DFT results

When TiReSSe3 (space group P3m1) (on the lattice of NbReSSe3) is calculated with DFT-r2SCAN, the density of states within about 0.2 eV of the Fermi energy is 0.471 states/eV per atom, the degree of spin polarisation around E_F is 48.32 % and the maximum spin magnetic moment on a single atom is 0.568 μB.